tetragonal KBaPO₄ (I4̄, No. 82); PBE; net magnetization 0.00 Bohr magnetons per atom
triclinic As₂SeS (P1, No. 1); r²SCAN+rVV10; ρ 4.23 g/cm³; E_compound − E_competing phases 54 meV per atom; cohesion energy 3.06 eV/atom
tetragonal Rb₃NiO₂ (P4₂/mnm, No. 136); r2SCAN; atomic volume 24.0 Å^3/atom
monoclinic CrI₃; r²SCAN+rVV10 fit to orders; spin-wave bandwidth (total-energy mapping method) 30 meV; Curie–Weiss temperature Θ_CW from exchange parameters fitted to magnetic orderings 104 K; spin-wave stiffness D from energy mapping 36 meV Å² [lab value: CrI3 (phase not stated): Curie-Weiss temperature 70 K (powder)]